Computed values

crystal & space group & system & functional & remark & result \\
\hline
CH$_{2}$CHCHCCHCH* dissociation into CHCHCCHCH* and CH$_{2}$* on Cu(111) & - & - & harmonic transition-state theory on optB88-vdW//rev-vdW-DF2 & the same calculation in rev-vdW-DF2 missed its lab check on barriers; the saddle has no imaginary mode on a rigid slab & log10 k$_{fwd}$ (s⁻¹) at 200 °C -3.0; log10 k$_{fwd}$ (s⁻¹) at 300 °C -0.2; log10 k$_{fwd}$ (s⁻¹) at 400 °C 1.8; base-10 logarithm of the per-site reverse rate constant in s⁻¹ at 300 °C and unit coverages 11.0 \\
reaction Ru(Me-amd)2* + H* → Ru(Me-amd)* + HMe-amd* on Ru/Si-terminated CsCl-type RuSi(110) & - & HMe-amd: N,N'-dimethylacetamidine, Me-amd: N,N'-dimethylacetamidinate & RPBE//rev-vdW-DF2 & this method puts whole depositions too far uphill & reaction energy for separately adsorbed reactants and products 0.02 eV \\
alpha-Al$_{2}$O$_{3}$ & R$\bar{3}$c & silicon substitutional on aluminum neighboring an aluminum-site vacancy, charge +1, spin 3/2, about C3 symmetry, nucleus: O with 4 Al at 1.86 to 2.07 Å, 2.28 Å from the atom with the most spin, mean of 3 alike & HSE & the ground state is unsure & ¹⁷O Fermi contact term -11.7 MHz; anisotropic ¹⁷O hyperfine coupling constant b (A∥ = a + 2b) -8.85 MHz; oxygen-17 quadrupole coupling constant (QCC) 3.53 MHz; EFG asymmetry parameter η 0.80; N↑ − N↓ in the atom's Voronoi cell 0.152 electrons; atomic s spin population ρ$_{s}$ (PAW sphere) 0.005 electrons \\
alpha-quartz SiO$_{2}$ & P3$_{2}$21 & technetium substitutional on silicon, q = +2, S = 1/2, approximately C2 symmetry & DD-PBE0 on HSE06 geometries & - & integrated spin density summed over all O sites 0.30 electrons; integrated spin density summed over all Si sites 0.01 electrons; integrated spin density summed over all Tc sites 0.69 electrons \\
the reaction Mo(N(CH3)2)4* → Mo(N(CH3)2)3* + N(CH3)2* on Si-terminated tetragonal MoSi2(112) precovered with 6.1 Cl per nm² & - & 1.65 nm² cell & harmonic transition-state theory on r2SCAN+rVV10//rev-vdW-DF2 & the same calculation in rev-vdW-DF2 missed its lab check on clean surfaces' barriers; the surface itself rearranges; the layer rearranges into a higher form than its reference, and a lower one may exist; the search may have missed a lower arrangement of the layer; may include a further rebuilding of the surface; any barrier to entering the layer is left out; may be too fast, as any rise to the separated fragments isn't counted & log10 γ (reaction probability per gas-phase collision with the surface, no blocking by the layer, 300 °C) -10.8 \\
heterobilayer with WS$_{2}$ on top of polar CuBiP$_{2}$S$_{6}$ & - & 2×2 on 1×1, polar layer lattice-matched by strain and polarized toward WS$_{2}$, contact on its copper side & rev-vdW-DF2 & not checked against measurements & VBM energy with the top-side vacuum level set to zero -5.909 eV; E$_{C}$ − E$_{vac}$,top -4.199 eV \\
gas-phase IrCl(CO)$_{3}$ + AlH$_{3}$ ligand-exchange product complex before dissociation into IrH(CO)$_{3}$ and AlH$_{2}$Cl & - & singlet state & ωB97M-V//ωB97X-D3(BJ) & not checked against measurements & ΔH(298 K) relative to separated reactants -228.2 kJ/mol \\
self-trapped holes (a peroxide at charge +2) in amorphous InGaZnO4 & - & on atoms within a few Å of an O site at the top of the valence band, originally bonded to Zn at 1.95 Å, Ga at 1.95 Å, Zn at 2.00 Å, In at 2.17 Å & HSE & a learned potential made the glass; not checked against measurements, and a related check on crystals missed; one site in one model & (2+/0) defect level below the bottom of the conduction band 1.85 eV; (2+/0) defect level above the top of the valence band 0.51 eV \\
gaseous Co(SiH3)(CO)4 & - & name: tetracarbonyl(silyl)cobalt & ωB97M-V//ωB97X-D3(BJ) & not checked against measurements; the double hybrid and the other functionals disagree & ionisation energy (vertical) 8.54 eV; adiabatic ionisation energy 7.63 eV; EA (vertical) 0.01 eV; adiabatic electron affinity E$_{ea}$ 0.79 eV; anion VDE 1.75 eV \\
amorphous In-Ga-Zn oxide (In:Ga:Zn = 3:1:1) & - & O atom (bonded to 3 In and 1 Ga; 3.12 Å from the defect) at interstitial H (charge -1; as a hydroxyl; nearest metals In at 2.5 Å, In at 2.6 Å, In at 2.7 Å, Zn at 2.8 Å and In at 2.8 Å) & r²SCAN & not checked against measurements; a learned potential made the glass; metals trap two of the electrons, and in HSE06 such forms are almost never as stable as charge +1; includes a lasting rearrangement of the glass; without the cell's charged background, about 0.2 eV higher per unit of positive charge; with the core hole its sign may differ & initial-state ΔBE(O 1s) vs. the O mean in the defect-free film -0.02 eV; initial-state ΔBE(O 1s) vs. the same atom without the defect 0.12 eV \\
ligand-dissociation step Mo(cyclo[C(CHCH$_{3}$)CHCHCHCH])* ⟶ Mo* + cyclo[C(CHCH$_{3}$)CHCHCHCH]* at the Mo(110) surface & - & - & harmonic transition-state theory on RPBE//rev-vdW-DF2 & the barrier may be far too high, as the path may not begin at the reactant's lowest pose & log10 k$_{fwd}$ (s⁻¹) at 200 °C 11.2; log10 k$_{fwd}$ (s⁻¹) at 300 °C 11.5; log10 k$_{fwd}$ (s⁻¹) at 400 °C 11.8; base-10 logarithm of the per-site reverse rate constant in s⁻¹ at 300 °C and unit coverages 9.5 \\
the gas-phase dissociative ionization e⁻ + AsH2(NCO) → AsH2⁺ + NCO + 2 e⁻ & - & - & CCSD(T)//ωB97X-D3(BJ) & not checked against measurements & thermochemical threshold E$_{th}$(0 K) 12.52 eV \\
gaseous In(SiH3)3⁺ & - & doublet, cation of: tris(silyl)indium & ωB97X-D3(BJ) & - & net Hirshfeld charge on the In atom 0.48 e; least positive Hirshfeld charge on one silyl ligand 0.12 e; most positive Hirshfeld charge on one silyl ligand 0.21 e; integrated spin density on the In atom (Hirshfeld partitioning) 0.31; lowest Hirshfeld spin population on one silyl ligand 0.00; highest Hirshfeld spin population on one silyl ligand 0.39 \\
gaseous OsOF4 & - & name: tetrafluorooxoosmium & ωB97M-V//ωB97X-D3(BJ) & - & ground-state 2S + 1 value 1 \\
Ir(111) surface with an adatom & - & reaction Ir(HCOO)2* + HCOOH(g) → Ir(HCOO)3* + 0.5 H2(g) at the added Ir atom (originally bonded to 3 Ir), in-plane supercell area: 1.59 nm2 & rev-vdW-DF2//r2SCAN+rVV10 & not checked against measurements; a state may be metastable & energy change on ligand uptake -0.69 eV \\
otherwise H-terminated Si(001)-2×1 & - & band of the Ge-Cl stretch of Cl bonded to Ge (one mode per cell) at the reacting site after the step SiH3Cl(g) → SiH3* + Cl* (at neighbouring atoms of two dimers in one row (bare Ge and bare Ge)), slab model with a cell area of 2.4 nm² & GGA-PBEsol & not checked against measurements; the product may have lower forms & I$_{IR}$ per cell (E ⊥ surface) 12 km/mol \\
the reaction CH2C* → CH2* + C* on Si-terminated HfSi(210) (axes b < c < a) & - & - & r2SCAN+rVV10//rev-vdW-DF2 & the same calculation in rev-vdW-DF2 missed its lab check & activation energy from the adsorbed reactant 2.16 eV \\
amorphous Si$_{3}$N$_{4}$ with 4.3 NH$_{2}$ and 4.3 NH per 100 Å² of surface & - & reaction C6H5S* + H2O → PhSH + OH* at a full inhibitor layer of benzenethiol (bound by PhSH + NH2* → C6H5S* + NH3; 3.4 per nm²), surface cell area 1.16 nm², p = 10 Pa & transition-state theory on r2SCAN+rVV10 & this method missed its lab check on layers' densities and losses; its edge-sharing tetrahedra may be unusually reactive; one patch of a glass that a learned potential made; the slab has a lower form & k$_{B}$ T² d ln k/dT for the reaction from the adsorbed state at 250 °C 1.10 eV; log10 A (s⁻¹), reaction from the adsorbed state, 250 °C 12.3; log10 of the rate constant from the adsorbed state in s⁻¹ at 250 °C 1.7; log10 k$_{r}$ (reverse reaction, k$_{r}$ in s⁻¹) at 250 °C -3.5; Arrhenius activation energy for desorption of the gaseous product at 250 °C 0.50 eV; log10 of the product desorption prefactor in s⁻¹ (250 °C) 17.0 \\
gas-phase reaction SeMe(NEtMe) → SeMe + NEtMe & - & - & a collision-limit estimate on r2SCAN-D4//PBE0-D3(BJ) & not checked against measurements & log10(k∞,max/s⁻¹) at 200 °C -0.6; log10(k∞,max/s⁻¹) at 300 °C 2.8; log10(k∞,max/s⁻¹) at 400 °C 5.2 \\
Al$_{3}$Sc & Pm$\bar{3}$m & suspended (111)-oriented film, 1.18 nm in thickness,, 5 ML, T = 300 K, I ∥ [10$\bar{1}$], atomic-sphere projection & r²SCAN & - & G$_{layer}$/G$_{total}$ (ballistic, layer 1 from the top, Al/Sc) 21.6 %; G$_{layer}$/G$_{total}$ (ballistic, layer 2 from the top, Al/Sc) 19.6 %; G$_{layer}$/G$_{total}$ (ballistic, layer 3 from the top, Al/Sc) 17.6 % \\
entrance-channel complex of the gas-phase SnCl$_{2}$ + CH$_{3}$OH → Sn(CH$_{3}$O)Cl + HCl protolysis & - & singlet state & PW6B95-D3(BJ)//ωB97X-D3(BJ) & not checked against measurements & ΔH(298 K) relative to separated reactants -67.9 kJ/mol \\
4H-SiC & P6$_{3}$mc & boron substitutional on silicon neighboring a carbon-site vacancy, 4H polytype, charge 0, spin 1/2, on the hexagonal site of C and the quasi-cubic site of Si, about Cs symmetry, nucleus: Si with 3 C at 1.88 Å, with the most spin & r2SCAN on HSE06 geometries & - & N↑ − N↓ in the atom's Voronoi cell 0.413 electrons \\
RuF(NH2)⁺ + F + 2e⁻ channel in electron ionization of gaseous RuF2(NH2) & - & - & ωB97M-V//ωB97X-D3(BJ) & not checked against measurements; a ground state's spin is unsure & thermochemical threshold E$_{th}$(0 K) 12.69 eV \\
NiAl & Pm-3m & Ar migration by the interstitial mechanism & RPBE on rescaled r2SCAN geometries & not checked against measurements; the small cell strains the interstitial, raising its energy; the small cell strains the saddle, raising its energy & migration energy for three-dimensional diffusion excluding zero-point energy 0.14 eV; E$_{m}$ for 3D diffusion (incl. r2SCAN ZPE) 0.13 eV \\
hydroxylated monoclinic HfO$_{2}$($\bar{1}$11) with terminal and bridging OH densities of 2.3 and 2.3 nm⁻² respectively & - & band of the rock of CH3 bonded to Si (the lower in wavenumber of 2 such; one mode per cell) at the reacting site after the step O-H* + SiMe2(NMe2)2 → O-SiMe2(NMe2)* + HNMe2, slab model with a cell area of 1.3 nm² & r2SCAN+rVV10 & such values missed their lab check in r2SCAN+rVV10; the product may have lower forms & harmonic vibrational wavenumber ν̃ 730 1/cm; harmonic wavenumber ν̃ of the deuterated analogue (D instead of H) 567 1/cm \\
gaseous TiF(NMe2) & - & name: (dimethylamido)fluorotitanium & CCSD(T)//ωB97X-D3(BJ) & not checked against measurements; spin-contaminated & EA (vertical) 0.62 eV; adiabatic electron affinity E$_{ea}$ 0.71 eV; anion VDE 0.75 eV \\
clean Co(0001) surface versus an a-SiO$_{2}$ surface with 4.1 OH groups per nm² & - & initial uptake of HfCl4 after the inhibitor acetylacetone (enol) (100 Pa; a full layer wherever it stays), precursor pressure of 10 Pa & transition-state theory on r2SCAN+rVV10 (no better than guessing on published processes) & this method missed its lab check on sticking probabilities; first steps on ideal surfaces, not a film's selectivity; one patch of a glass that a learned potential made; the limits are for a further step that takes 1 s or no time; the slab has a lower form; this approach missed its lab check on selectivity; uptake on Co(0001) is rough & lower limit of log_10[R$_{uptake}$(Co(0001))/R$_{uptake}$(SiO$_{2}$)] at 150 °C -4.3; lower limit of log_10[R$_{uptake}$(Co(0001))/R$_{uptake}$(SiO$_{2}$)] at 250 °C -6.6; lower limit of log_10[R$_{uptake}$(Co(0001))/R$_{uptake}$(SiO$_{2}$)] at 350 °C -8.1; upper bound for the uptake rate on Co(0001) relative to that on SiO$_{2}$, as log10, at 150 °C 0.0; upper bound for the uptake rate on Co(0001) relative to that on SiO$_{2}$, as log10, at 250 °C 0.0; upper bound for the uptake rate on Co(0001) relative to that on SiO$_{2}$, as log10, at 350 °C 0.0 \\
Al$_{0.75}$Sc$_{0.25}$N (wurtzite), Mg content 8.33% and Ti content 8.33% of cation sites & - & zero stress, one Al$_{28}$Sc$_{12}$Ti$_{4}$Mg$_{4}$N$_{48}$ special quasirandom structure (SQS), single-domain & DFT-LDA & the same calculation in r2SCAN+rVV10 missed its lab check & d33 piezoelectric coefficient 40.5 pm/V; d31 piezoelectric coefficient -14.1 pm/V; d15 piezoelectric coefficient -2.3 pm/V; effective d33,f of a film clamped by its substrate, along c 17.46 pm/V \\
electron-induced heterolytic cleavage C$_{2}$H$_{3}$ → C$_{2}$H$_{2}$⁺ + H⁻ in the gas phase & - & parent molecule: vinyl radical & B2GP-PLYP-D3(BJ)//ωB97X-D3(BJ) & not checked against measurements & thermochemical threshold E$_{th}$(0 K) 12.20 eV \\
the aqueous oxidation of the Ga-As bond of Ga(OH)2(H2O)-AsH2 (a cluster model of GaAs) by H2O2 & - & 4 further explicit waters, etchant at 1 mol/L, multistep oxidation & PBE0-D3(BJ)/SMD//B3LYP-D4 & this method missed its lab check; includes the metal's uptake of water; the metal may hold too few waters & ΔG$_{PC}$ relative to isolated reactants (T = 25 °C) -314.6 kJ/mol \\
amorphous In-Ga mixed oxide with a molar In-to-Ga ratio of 1:5 & - & Ga atom (bonded to 4 O; 3.83 Å from the defect) at an O vacancy holding one H (charge +1; as H on metal; the missing O was bonded to 3 Ga; nearest metals Ga at 2.0 Å, Ga at 2.2 Å, Ga at 2.7 Å, Ga at 3.0 Å and Ga at 3.3 Å) & r²SCAN & such values missed their lab check; a learned potential made the glass; includes a lasting rearrangement of the glass & ⁷¹Ga quadrupolar coupling constant C_Q -19.1 MHz; EFG asymmetry parameter η 0.20 \\
Si-H bond cleavage in Si(OSiH$_{3}$)(SiH$_{3}$)$_{2}$-H (cluster model of Si native oxide) by aqueous OH⁻ & - & 3 additional explicit H₂O, etchant at 1 mol L⁻¹, associative reaction path & LC-ωPBE-D3(BJ)/SMD//B3LYP-D4 & this method missed its lab check; in ωB97M-V/SMD it lies below a neighboring minimum, so is no barrier from that side & ΔG at 25 °C from the separated reactants to the first transition state (Si–O bond formation with hydrogen transfer) 38.0 kJ/mol \\